DFT results

An H atom (neighbours In at 1.77 Å (which has 5 O); nearest O at 2.44 and 2.62 Å) at an O vacancy holding one H (charge 0; as H on metal; the missing O was bonded to 1 In, 1 Ga and 2 Zn; nearest metals Ga at 1.8 Å, Zn at 2.1 Å, In at 2.4 Å, Zn at 2.5 Å and Ga at 3.5 Å) in non-crystalline InGaZnO₄ formed by cooling at 3 kelvin per picosecond was studied in LAK on r²SCAN geometries (remark: a learned potential made the glass; it may ionize in a larger cell; this form is never the stable one in HSE06), where its spin-up minus spin-down s-electron count in the atomic PAW sphere equals 0.018 electrons.